Simulation summary

amorphous InGaZnO4 of low density (5.24 g/cm³), O atom (bonded to 2 Ga and 1 Zn at 1.81 to 1.95 Å), defect-free, quenched sample 8 / HSE06 on r2SCAN geometries (remark: such values missed their lab check; a learned potential made the glass) / quadrupole coupling C_Q of ¹⁷O: 4.17 MHz
In-Ga-Zn oxide (amorphous, 1:2:1 metal atomic ratio), O atom (bonded to 2 In and 1 Ga; to 3 In and 1 Ga without the defect; 2.20 Å from the defect) at an O vacancy (charge +2; the missing O was bonded to 3 In; nearest metals In at 2.3 Å, In at 2.5 Å, In at 2.7 Å, Ga at 3.3 Å and Ga at 3.9 Å) / r2SCAN (remark: such values missed their lab check; a learned potential made the glass) / quadrupole coupling C_Q of ¹⁷O: 5.60 MHz / field-gradient asymmetry η: 0.38
amorphous In-Ga-Zn oxide (In:Ga:Zn = 4:2:3), O atom (bonded to 1 In and 2 Zn; to 1 In and 3 Zn without the defect; 2.95 Å from the defect) at an O vacancy (charge 0; the missing O was bonded to 3 In and 1 Zn; nearest metals In at 1.9 Å, In at 2.2 Å, Zn at 2.3 Å, In at 2.3 Å and Zn at 3.2 Å) / r2SCAN (remark: such values missed their lab check; a learned potential made the glass; it may ionize in a larger cell) / quadrupole coupling C_Q of ¹⁷O: 4.21 MHz / field-gradient asymmetry η: 0.68
amorphous In-Ga mixed oxide with a molar In-to-Ga ratio of 3:1, O atom (bonded to 1 In and 2 Ga at 1.87 to 2.35 Å), defect-free, melt-quenched sample 1 / HSE06 on r2SCAN geometries (remark: such values missed their lab check; a learned potential made the glass) / quadrupole coupling C_Q of ¹⁷O: 4.82 MHz
In-Ga-Zn oxide (amorphous, 2:2:1 metal atomic ratio), O atom (bonded to 2 Ga and 2 Zn; 2.52 Å from the defect) at interstitial H (charge -1; as H on metal; nearest metals Ga at 1.7 Å, Zn at 1.8 Å, Zn at 2.7 Å, Ga at 3.0 Å and Ga at 3.1 Å) / HSE06 on r2SCAN geometries (remark: such values missed their lab check; a learned potential made the glass; usually not the lowest form at this charge) / quadrupole coupling C_Q of ¹⁷O: -2.98 MHz
amorphous In-Ga mixed oxide with a molar In-to-Ga ratio of 1:2, O atom (bonded to 3 Ga; 3.19 Å from the defect) at an O vacancy holding one H (charge -1; as H on metal; the missing O was bonded to 2 In and 2 Ga; nearest metals Ga at 1.9 Å, Ga at 2.4 Å, In at 2.5 Å, In at 2.6 Å and In at 2.7 Å) / LAK on r2SCAN geometries (remark: such values missed their lab check; a learned potential made the glass; metals trap two of the electrons, and in HSE06 such forms are almost never as stable as charge +1; the sign means little, as η is near 1) / quadrupole coupling C_Q of ¹⁷O: -4.55 MHz
In-Ga-Zn oxide (amorphous, 10:1:1 metal atomic ratio), O atom (bonded to 2 Ga and 1 Zn; 3.29 Å from the defect) at an O vacancy holding two H (charge +2; as one H on metal and a hydroxyl; the missing O was bonded to 2 In, 1 Ga and 1 Zn; nearest metals In at 2.1 Å, Zn at 2.2 Å, In at 2.2 Å, Ga at 2.4 Å and Ga at 3.7 Å) / LAK on r2SCAN geometries (remark: such values missed their lab check; a learned potential made the glass) / quadrupole coupling C_Q of ¹⁷O: 4.05 MHz
amorphous In-Ga mixed oxide with a molar In-to-Ga ratio of 1:5, O atom (bonded to 1 In and 2 Ga; 2.53 Å from the defect) at an O vacancy holding one H (charge -1; as H on metal; the missing O was bonded to 1 In and 3 Ga; nearest metals Ga at 1.5 Å, Ga at 2.1 Å, Ga at 2.1 Å, In at 2.3 Å and In at 3.5 Å) / LAK on r2SCAN geometries (remark: such values missed their lab check; a learned potential made the glass; metals trap two of the electrons, and in HSE06 such forms are almost never as stable as charge +1) / quadrupole coupling C_Q of ¹⁷O: 4.23 MHz
amorphous In-Ga-Zn oxide (In:Ga:Zn = 3:2:1), O atom (bonded to 2 In, 1 Ga and 1 Zn at 1.91 to 2.18 Å), defect-free, quenched sample 2 / r2SCAN with semicore states (remark: such values missed their lab check; a learned potential made the glass) / quadrupole coupling C_Q of ¹⁷O: -2.23 MHz
In-Ga-Zn oxide (amorphous, 1:3:6 metal atomic ratio), O atom (bonded to 1 Ga and 2 Zn; 3.00 Å from the defect) at an O vacancy (charge 0; the missing O was bonded to 2 Ga and 2 Zn; nearest metals Ga at 1.4 Å, Ga at 1.6 Å, Zn at 2.1 Å, Zn at 2.5 Å and Zn at 3.3 Å) / r2SCAN (remark: such values missed their lab check; a learned potential made the glass) / quadrupole coupling C_Q of ¹⁷O: 4.49 MHz / field-gradient asymmetry η: 0.80
amorphous In-Ga-Zn oxide (In:Ga:Zn = 1:3:2), O atom (bonded to 2 In, 1 Ga and 1 Zn; to 1 In, 1 Ga and 2 Zn without the defect; 2.23 Å from the defect) at an O vacancy (charge 0; the missing O was bonded to 2 In and 1 Ga; nearest metals Ga at 1.6 Å, In at 1.7 Å, In at 2.2 Å, Zn at 2.7 Å and Ga at 2.7 Å) / LAK on r2SCAN geometries (remark: such values missed their lab check; a learned potential made the glass) / quadrupole coupling C_Q of ¹⁷O: 3.53 MHz
amorphous In-Ga-Zn oxide (In:Ga:Zn = 5:1:3), O atom (bonded to 3 In and 1 Zn; 3.01 Å from the defect) at interstitial H (charge +1; as a hydroxyl; nearest metals Zn at 2.6 Å, In at 2.8 Å, Zn at 2.8 Å, In at 2.9 Å and Ga at 3.0 Å) / LAK on r2SCAN geometries (remark: such values missed their lab check; a learned potential made the glass; includes a lasting rearrangement of the glass) / quadrupole coupling C_Q of ¹⁷O: 2.85 MHz